We ran HSE06+D3(BJ)//r2SCAN+rVV10 on Zn_6 on fully CH$_3$-terminated Si(111) (one CH$_3$ on each top Si atom) (prior to any reaction with the substrate) (remark: the same calculation in r2SCAN+rVV10 missed its lab check; may include a change of the surface itself; a larger cell may hold a lower, longer shape) and found that its energy of the heaped or upright form less the flat-lying form is -0.17 eV.